Sr3Ni4Ge4 (Immm, no. 71); r2SCAN; worst-axis resistivity scaling figure of merit ρ0 × λ: 57.8 ×10⁻¹⁶ Ω m²
BaSn2Sb2 (R-3m, no. 166); r2SCAN+rVV10; 5s orbital population per Sb atom (occupied states): 1.7; DOS-weighted average of E − EF over occupied Sb 5s states: -9.84 eV; 5p orbital population per Sb atom (occupied states): 3.9; DOS-weighted average of E − EF over occupied Sb 5p states: -3.06 eV
RbLi2PbF5 (P4/mmm, no. 123); HSE06; calculated band-gap energy: 5.98 eV
Ca6SiBi2 (P-62m, no. 189); r2SCAN+rVV10; G: 25.3 GPa; Young's modulus: 62.0 GPa; lateral contraction ratio ν: 0.22; density ρ: 4.12 g/cm3; bulk modulus B: 37.5 GPa; universal elastic anisotropy (AU): 0.16
Zr6PtBi (Pm-3, no. 200); r2SCAN; Fermi-level density of states g(EF) in the presence of SOC: 0.53 per eV per atom
MgIn2Ga6 (P6/mmm, no. 191); r2SCAN; worst-axis resistivity scaling figure of merit ρ0 × λ: 12.8 ×10⁻¹⁶ Ω m²
Sr2FeInO5 (Cmc21); r2SCAN+U; valence-band separation Ev1 − Ev2 within the VBM spin channel: 0.00 eV
CeCo2Ge2 (I4/mmm, no. 139); r2SCAN; cerium site moment: -0.83 μ_B; cobalt site moment: 1.05 μ_B